Calculated properties

## amorphous In-Ga mixed oxide with a molar In-to-Ga ratio of 1:2, Ga atom (bonded to 4 O; 3.17 Å from the defect) at an O vacancy holding two H (charge 0; as two H on metals; the missing O was bonded to 2 Ga; nearest metals Ga at 1.7 Å, Ga at 1.9 Å, Ga at 2.6 Å, In at 3.4 Å and In at 3.5 Å)
DFT-r2SCAN results
remark: such values missed their lab check; a learned potential made the glass; includes a lasting rearrangement of the glass
C_Q (e²qQ/h) of ⁷¹Ga: 17.5 MHz
quadrupolar asymmetry parameter η_Q: 0.26

## pristine Ir(111) slab, band of the O-C stretch of CH3 bonded to O (one mode per cell) at the reacting site before the step OMe* + H* → MeOH (earlier: MeOH dissociates at a bond to H), A_cell = 1.0 nm²
rev-vdW-DF2 results
remark: not checked against measurements
IR intensity per cell with the field normal to the surface: 5.0 km/mol

## fluorinated monoclinic HfO2(001), with 7.6 bridging F per nm², surface Hf atom (bonded to 5 O and 2 F, and to F of the adsorbate; 1.5 Å below the adsorbate-free surface's top heavy atom) beside intact adsorbed MoF6, coverage 0.95 per nm²
HSE06 ΔSCF on r2SCAN+rVV10 geometries results
remark: its lab check passed, but had no case like this; one of several forms of this termination; the surface is metastable, as it has a lower form; partly dissociated, with a bond stretched by over 18%; at best metastable, as a reacted form is lower; less sure for a transition metal in a compound
XPS chemical shift of Hf 4f7/2 from the substrate component: 0.74 eV

## SiO2 α-cristobalite (101) with 4.9 Q3 silanols per nm², subsequently modified by adding 1.2 HCl per nm², recoil ejection of H2O from the surface, recoil group: whole H2O, direction: outward normal, surface attachment: 1 O-Si bond, depth of group's O below highest atom: 1.40 Å, cell: 1.63 nm², temperature: 0 K
PBEsol on r2SCAN geometries results
remark: not checked against measurements
energy to remove a neutral H2O fragment to infinity without any relaxation: 6.07 eV

## C-type Y2O3, Ca atom occupying an Y lattice site (CaY), 6-fold O-coordinated Y site, mean distance 2.28 Å, total magnetic moment 1 μB for q = 0 and 0 μB for q = -1
DD-r2SCAN results
remark: the same atoms are lower as another defect
charge-state transition level (0/-) referenced to the VBM: 1.35 eV
charge-state transition level (0/-) under the CBM: 5.47 eV

## amorphous phase of In-Ga-Zn-O with 3:2:1 cation stoichiometry, O atom (neighbours Ga at 1.86 Å (which has 5 O), Ga at 1.90 Å (5 O), In at 2.27 Å (6 O)), quenched sample no. 8, free of defects
LAK ΔSCF on r2SCAN geometries results
remark: not checked against measurements; a learned potential made the glass
E_B(O 1s) − ⟨E_B(O 1s, defect-free film)⟩: -0.50 eV

## monoclinic ZrO2 (P21/c), Cr on Zr's site, charge -2, spin 2, about C1 symmetry, nucleus: O with 2 Zr at 1.96 to 1.97 Å, 2.66 Å from the atom with the most spin
r2SCAN on HSE06 geometries results
remark: in a test radical the isotropic part was over 25% off the all-electron value
¹⁷O isotropic hyperfine coupling constant: -5.21 MHz
axial component of the ¹⁷O hyperfine tensor, (A∥ − A_iso)/2: -0.91 MHz

## wurtzite AlN (P63mc), Ca on Al's site, charge 0, spin 1/2, about Cs symmetry, nucleus: Al with 4 N at 1.87 to 1.90 Å, 4.53 Å from the atom with the most spin, mean of 2 alike
PBEsol on HSE06 geometries results
²⁷Al nuclear quadrupole coupling constant (NQCC): -2.40 MHz
N↑ − N↓ in the atom's Voronoi cell: 0.005 electrons

## Ta (Im-3m), substitutional Cr impurity (CrTa)
DFT-r2SCAN results
remark: not checked against measurements
solution energy of Cr relative to bulk Cr: 0.65 eV

## Ni3Al (Pm-3m), L1₂ structure, shear on (111) along [-1-12], all other stresses relaxed
DFT-PBEsol results
remark: past the first instability in PBEsol
energy increase ΔE relative to the unsheared crystal at 17.5% shear strain: 81.9 meV per atom
energy increase ΔE relative to the unsheared crystal at 21% shear strain: 118.0 meV per atom
energy increase ΔE relative to the unsheared crystal at 24.5% shear strain: 158.6 meV per atom
energy increase ΔE relative to the unsheared crystal at 28% shear strain: 201.9 meV per atom
energy increase ΔE relative to the unsheared crystal at 31.5% shear strain: 245.9 meV per atom
energy increase ΔE relative to the unsheared crystal at 35% shear strain: 288.2 meV per atom

## perovskite SrTiO3 with 2 N substituting for O and 1 O vacancy per 8 formula units, most stable configuration found, fully relaxed, P1 symmetry, pseudocubic a ≤ b ≤ c
DFT (LDA) results
remark: the same calculation in r2SCAN+rVV10 missed its lab check; functionals disagree on whether it's polar; the cell is polar, so this may be a frozen ferroelectric's response; omits the quantum motion that keeps real SrTiO3 non-polar
soft-mode frequency along the a axis: 106 cm^-1
frequency of the soft mode polarized along c: 99 cm^-1
Δε_soft/ε_ion along a: 0.15
relative weight of the soft mode in the phonon part of the permittivity (E ∥ c): 0.10

## diffusion of the pair of substitutional Ag and a vacancy on Al sites in bulk CsCl-type IrAl
DFT-PBEsol results
remark: not checked against measurements
migration energy (E_m): 2.81 eV

## SiO2 on pseudomorphic Si0.75Ge0.25(001) with the in-plane lattice constant of Si, Si dangling bond (backed by two Si and one Ge, a model of the Pb1 centre) near the interface, 1.0 Å into the Si0.75Ge0.25 from interface 1, total charge 0, reaction: Si• + H2S → Si-SH + H
HISS results
remark: one path at one site in one model; the bonds that change differ from those named; an end point may not be fully relaxed; not checked against measurements
relative energy of the initial state (zero: separated neutral dangling bond and H2S gas molecule): 0.28 eV
TS energy referenced to the separated reactants, neutral dangling bond and gas-phase H2S: 1.95 eV
final-state energy relative to the isolated neutral dangling bond and gas-phase H2S: 1.76 eV

## adsorbate-free, TiO2-terminated (001) slab of tetragonal SrTiO3, etch step ClF3(g) → Cl (on 2 O) + 3 F (each on 1 Ti) (ClF3 breaking its Cl-F bond), A = 1.21 nm² per surface cell
transition-state theory on rev-vdW-DF2//r2SCAN+rVV10 results
remark: not checked against measurements; a lower path may exist
log10 of the rate constant (s⁻¹) from the adsorbed state at 25 °C: 9.3
log10 of the rate constant (s⁻¹) from the adsorbed state at 250 °C: 10.6
log10 of the rate constant (s⁻¹) from the adsorbed state at 600 °C: 11.3

## corundum (Al2O3), N–Zn defect pair (NO–ZnAl), 0 charge state, S = 1, near-C1 symmetry
DD-PBE0 on HSE06 geometries results
remark: such values missed their lab check; not corrected for spin contamination
D_SS: 42636 MHz
magnitude of the zero-field splitting parameter E (spin-spin contribution only): 528 MHz

## Cd_B-doped cubic BN (F-43m) at 1.56% B-site occupancy (1.3×10^21 cm^-3), neutral dopants arranged periodically, fixed undoped r2SCAN cell, without spin-orbit interaction
TASK on r2SCAN geometries results
remark: not checked against measurements; the valence band edge is ill-defined
theoretical ⟨E_IB⟩ − E_V of the lowest minority-spin gap impurity band: 0.28 eV
theoretical bottom of the lowest in-gap impurity band (minority spin) above the VBM: 0.07 eV
theoretical minority-spin lowest impurity band in the gap, top above the valence band maximum: 0.84 eV
electron occupation of the lowest spin-down (minority) impurity band in the gap: 98 %
Cd weight of the lowest minority-spin impurity band in the band gap: 24 %
neighbor-atom character around Cd of the lowest in-gap impurity band in the minority-spin channel: 46 %

## diffusion of the pair of substitutional Si and a vacancy on Al sites along the coincidence interface of Al3Sc(111) with Ti-terminated TiN(111), matched at 1:4 surface cells, rotated by 0°, TiN strained by -3.4% and -3.4%
DFT-PBEsol results
remark: the same calculation in r2SCAN missed its lab check; an idealized interface
energy change on moving the defect from bulk Al3Sc to the boundary (negative if energetically favourable): -0.25 eV

## reaction Ni(tmeda)Cl2* → Ni(CH3N(CH2)CH2CH2N(CH3)CH3)Cl2* + H* on Al/Ni-terminated NiAl(110) precovered with 5.5 C2H5 per nm², 1.64 nm² cell, tmeda: tetramethylethylenediamine
harmonic transition-state theory on rev-vdW-DF2 results
remark: this method missed its lab check on clean surfaces' barriers; the layer has a lower arrangement that the search missed; the search may have missed a lower arrangement of the layer; the barrier may be too low, as DFT didn't follow the whole path; may be too fast, as any rise to the separated fragments isn't counted
log10(k_1/s⁻¹), forward step, T = 200 °C: -3.7
log10(k_1/s⁻¹), forward step, T = 300 °C: -0.7
log10(k_1/s⁻¹), forward step, T = 400 °C: 1.4
base-10 logarithm of the reaction probability per incident gas molecule at 300 °C, if not blocked by the layer: -9.9

## Ni2Si (Pnma), W on Si's site
RPBE on r2SCAN geometries results
remark: not checked against measurements
defect formation energy of dissolved W, chemical potentials fixed by bulk W and bulk Si: 2.75 eV

## wurtzite GaN, Ge–Li defect pair (GeGa–LiGa), charge 0, spin 1/2, about Cs symmetry, nucleus: N with 4 Ga at 1.94 to 1.96 Å, 2.99 Å from the atom with the most spin, mean of 2 alike
r2SCAN on HSE06 geometries results
¹⁴N nuclear quadrupole coupling constant: 0.24 MHz
N↑ − N↓ in the atom's Voronoi cell: 0.049 electrons

## trifluoroacetylacetone (enol) adsorbed on bare C54-TiSi2(001), coverage 0.64 per nm², intact
rev-vdW-DF2 results
remark: not checked against measurements; the thin slab distorts; the surface is metastable, as it has a lower form
adsorption energy, negative when adsorption is favourable: -2.79 eV

## NH3-assisted hydrolysis of the Ge–Ge bond in the germanium cluster model Ge(OH)3-GeH3 in aqueous solution, associative attack at 1 molar etchant, with 3 more water molecules included explicitly
r2SCAN-D4/SMD//B3LYP-D4 results
remark: this method missed its lab check
Gibbs energy change ΔG for forming the prereaction complex from the separated reactants at 25 °C: 13.8 kJ/mol
Gibbs energy of activation for TS1 measured from the separated reactants (Ge-O formation and H transfer, 25 °C): 35.4 kJ/mol
ΔG of the first intermediate (adduct) vs. separated reactants at 25 °C: 29.7 kJ/mol
ΔG_TS2 (Ge-Ge breaking, T = 25 °C, relative to the free reactants): 94.1 kJ/mol
ΔG(IM2) relative to isolated reactants (bond cleaved, new group on central atom, T = 25 °C): 87.5 kJ/mol
ΔG(TS3, H transfer) vs. separated reactants at 25 °C: 89.1 kJ/mol

## pristine (0001) facet of Ru, ordered monolayer of the carboxylic acid C12H25NO2 (R-COOH → RCOO* + ½ H2, R = 11-aminoundecyl), surface density 3.97 molecules per nm², 1 in each cell
optB88-vdW on rev-vdW-DF2 geometries results
remark: not checked against measurements
ΔE_rxn per molecule (vs uncoated surface + gas, negative if favourable): -2.74 eV

## the gas-phase dissociation PH(NEtMe)2 → PH(NEtMe) + NEtMe
r2SCAN-D4//ωB97X-D3(BJ) results
remark: not checked against measurements
bond cleavage energy at 0 K: 2.49 eV

## amorphous phase of In-Ga-Zn-O with 4:1:1 cation stoichiometry, In atom (bonded to 4 O; to 6 O without the defect; 2.62 Å from the defect) at an O vacancy holding one H (charge +1; as H on metal; the missing O was bonded to 4 In; nearest metals In at 2.1 Å, In at 2.3 Å, In at 2.5 Å, In at 2.6 Å and Ga at 3.3 Å)
LAK on r2SCAN geometries results
remark: such values missed their lab check, which had only other elements; a learned potential made the glass
¹¹⁵In quadrupolar coupling constant C_Q: -245 MHz

## amorphous In-Ga-Zn oxide (In:Ga:Zn = 1:3:2), O atom (bonded to 1 Ga and 3 Zn; to 1 Ga and 2 Zn without the defect; 3.37 Å from the defect) at an O vacancy with one H 3.9 Å away (charge -1; as H on metal; the missing O was bonded to 1 Ga and 3 Zn; the metals nearest to the vacant site are Ga at 1.6 Å, Zn at 1.6 Å, Ga at 2.0 Å, Ga at 3.2 Å and Ga at 3.3 Å)
DFT-r2SCAN results
remark: not checked against measurements; a learned potential made the glass; it may ionize in a larger cell; metals trap two of the electrons, and in HSE06 such forms are almost never as stable as charge +1; without the cell's charged background, about 0.2 eV higher per unit of positive charge; with the core hole its sign may differ
initial-state ΔBE(O 1s) vs. the O mean in the defect-free film: -0.22 eV
initial-state O 1s core-level binding energy shift relative to the same atom in the defect-free structure: 0.06 eV

## nitrogen substituting for oxygen near the interface of amorphous HfO2 on amorphous In3GaZn2O8, 0.5 Å into the amorphous In3GaZn2O8 from interface 1, at a site bonded to 1 Ga + 1 Hf + 1 Zn, Fermi level at the VBM of amorphous In3GaZn2O8, against N2 molecules and O2 molecules
HISS results
remark: one site in one model; includes a wider rearrangement of the stack; not converged with the cell's size; not checked against measurements
formation energy (q = +5): -5.00 eV
formation energy (q = +3): -0.68 eV
formation energy (q = +2): 1.26 eV

## NH3-assisted hydrolysis of the Ge–Ge bond in the germanium cluster model GeH(GeH3)2-GeH3 in aqueous solution, direct mechanism with no adduct intermediate, 3 additional explicit waters, etchant concentration 1 mol/L
ωB97M-V/SMD//B3LYP-D4 results
remark: this method missed its lab check; no saddle was found, so a constrained structure stands in for it
electronic energy of the first transition state relative to the separated reactants (Ge-O forms and Ge-Ge breaks): 75.6 kJ/mol

## MgZnSe2 (P-4m2), Bi atom occupying a Zn lattice site (BiZn), ordered alloy
DD-RSH-CAM results
emission FWHM at 300 K for hole capture in charge state 0: 0.50 eV

## rutile GeO2 (P42/mnm), W on Ge's site, net spin 0 μB at charge +2 and 1 μB at charge +1
HISS results
remark: such values missed their lab check
E_rel (q = +2, from the q = +1 geometry): 0.95 eV
S (q = +2, from the q = +1 geometry): 14
effective vibrational quantum ħΩ at charge +2 along the generalized coordinate Q between charge states +2 and +1: 59 meV
E_rel (q = +1, from the q = +2 geometry): 0.98 eV
S (q = +1, from the q = +2 geometry): 15
effective vibrational quantum ħΩ at charge +1 along the generalized coordinate Q between charge states +2 and +1: 59 meV

## amorphous Ga-Zn mixed oxide with a molar Ga-to-Zn ratio of 1:5, O atom (bonded to 1 Ga and 3 Zn; 3.46 Å from the defect) at an O vacancy with one H 2.3 Å away (charge -1; as H on metal; the missing O was bonded to 2 Ga and 1 Zn; the metals nearest to the vacant site are Ga at 1.6 Å, Ga at 1.8 Å, Zn at 2.5 Å, Zn at 2.9 Å and Zn at 3.3 Å)
HSE06 on r2SCAN geometries results
remark: such values missed their lab check; a learned potential made the glass; metals trap two of the electrons, and in HSE06 such forms are almost never as stable as charge +1; the sign means little, as η is near 1
¹⁷O NMR quadrupolar coupling parameter C_Q: 2.65 MHz

## complex of the products Ta(N(CH3)2)I4 and Al(N(CH3)2)2I formed in the gas-phase ligand exchange of TaI5 with Al(N(CH3)2)3, spin-zero state
ωB97M-V//ωB97X-D3(BJ) results
remark: not checked against measurements
298 K enthalpy referenced to the isolated reactants: -142.0 kJ/mol